Ag2ClI (Amm2) by LDA (remark: doubtful: it relaxed to a cell whose proportions differ from the given one's by over 8%) → ΔEf -0.55 eV atom⁻¹
alpha-Ti3C2Al by GGA-PBEsol → ΔEf -0.84 eV atom⁻¹
W3TaCN3 (P3m1) by PET-MAD-S 1.6 (machine-learned potential) → ΔEf -0.41 eV atom⁻¹
lead titanium manganese oxide (Pb5Ti3Mn2O15) (Pmm2) by PBE+U → ΔEf -2.28 eV atom⁻¹
Mn-Ga-Al-Sn compound Mn2GaAlSn2 (P4mm) by WC (remark: doubtful: it includes the strain energy of another functional's geometry) → ΔEf -0.03 eV atom⁻¹
SnCa6GeO2 (P4/mmm) by LDA → ΔEf -1.76 eV atom⁻¹
iron aluminum boride (FeAl2B6) (R-3m) by LDA (remark: doubtful: it includes the strain energy of another functional's geometry) → ΔEf -0.09 eV atom⁻¹
Mg2Na2CS (Pmm2) by GGA-PBEsol → ΔEf -0.06 eV atom⁻¹
AuGa (Cmmm) by r²SCAN → ΔEf -0.09 eV atom⁻¹
AlIn3P2N2 (Imm2) by GGA-PBE → ΔEf -0.09 eV atom⁻¹
Sc-Pd-Sn compound ScPdSn (F-43m) by r2SCAN+rVV10 → ΔEf -0.89 eV atom⁻¹
RuFe3Si4 (R3) by GGA-PBE (remark: doubtful: it includes the strain energy of another functional's geometry) → ΔEf -0.44 eV atom⁻¹
cadmium manganese telluride (Cd3Mn2Te5) (R-3m) by GGA-PBEsol (remark: not the ground state) → ΔEf -0.13 eV atom⁻¹
Nb4AsP3 (C2) by PET-OMat-S (machine-learned potential) → ΔEf -0.90 eV atom⁻¹
rock-salt SnTe by optB88-vdW → ΔEf -0.31 eV atom⁻¹; vs observed: formation enthalpy -61.2 kJ/mol (NaCl structure (B1), 298 K)
TiKPI (R3m) by r²SCAN (remark: doubtful: it includes the strain energy of another functional's geometry) → ΔEf -0.95 eV atom⁻¹
SbTaC2 (P63mc) by LDA (remark: doubtful: it relaxed to a cell whose proportions differ from the given one's by over 8%) → ΔEf 0.75 eV atom⁻¹
Ca-Zn-Ga compound CaZn2Ga2 (P4/nmm) by SevenNet-l3i5 (machine-learned potential) → ΔEf -0.35 eV atom⁻¹
zirconium tungsten molybdenum nitride (ZrWMo2N4) (P-3m1) by GGA-PBE → ΔEf -0.57 eV atom⁻¹
La2GaInO6 (R-3) by LDA → ΔEf -2.93 eV atom⁻¹
TiSiO4 (Cmmm) by AM05 → ΔEf -2.86 eV atom⁻¹
Al3Fe3Se4O4 (R3m) by GGA-PBEsol (remark: doubtful: it includes the strain energy of another functional's geometry) → ΔEf -1.02 eV atom⁻¹
indium oxide (In2O3) (P-3m1) by GGA-PBEsol → ΔEf -1.49 eV atom⁻¹; vs observed: In2O3 (Ia-3): formation enthalpy -930.9 kJ/mol (298 K)
hafnium titanium nitride (Hf2TiN3) (P-3m1) by WC → ΔEf -2.16 eV atom⁻¹
Si4C3Ge (P-4m2) by GGA-PBEsol → ΔEf 0.06 eV atom⁻¹
yttrium lutetium aluminum oxide (YLuAl2O6) (P-3m1) by r²SCAN → ΔEf -3.58 eV atom⁻¹
Fe2CoPt (R3m) by RPBE (remark: doubtful: it includes the strain energy of another functional's geometry) → ΔEf -0.01 eV atom⁻¹
PbGeO2 (P4/nmm) by MACE-MPA-0 (machine-learned potential) (remark: doubtful: it includes the strain energy of another functional's geometry) → ΔEf -1.14 eV atom⁻¹
Tm-Fe-Cu compound TmFe9Cu2 (R-3m) by GGA-PBE → ΔEf 0.12 eV atom⁻¹
Li2NiSiO4 (Fmm2) by GGA-PBEsol → ΔEf -2.05 eV atom⁻¹
Sn2KPCl6 (P4/mmm) by PET-OMAD-S (machine-learned potential) → ΔEf -0.58 eV atom⁻¹
TiCo2Be (Fm-3m) by SevenNet-0 (machine-learned potential) → ΔEf -0.47 eV atom⁻¹